First-principles data

TS2 for Zr–O bond cleavage of ZrF3–OSi(OH)3 by HCl in water, a cluster model of zirconium silicate, 3 further explicit waters, etchant at 1 mol/L, its parts already together, a path on which the metal first binds the new group; at this point: H transfer by ωB97M-V/SMD//B3LYP-D4 → Zr-O Wiberg bond order (bond to the leaving group) 0.44, intrinsic atomic orbital charge on the central Zr 1.79 e, intrinsic atomic orbital charge on the leaving O -0.94 e